DFT results

With SevenNet-l3i5 (machine-learned potential), we obtain for CsCl-type LiPd (space group Pm-3m) a bulk elastic modulus of 61 GPa.
Calculations on Al2PAs (space group R3m) with SevenNet-0+D3(BJ) (machine-learned potential) yield a bulk elastic modulus of 87 GPa.
Calculations on PbFe2ZrO6 (space group R3) with PET-OMat-S (machine-learned potential) yield a bulk elastic modulus of 131 GPa.
In experiments on SnO2 (rutile, P42/mnm), the bulk modulus is 211.73 GPa (298 K, isothermal, Hill average from single-crystal constants, ultrasonic pulse). With DFT-PBEsol, we obtain for fluorite-type SnO2 a bulk elastic modulus of 209 GPa.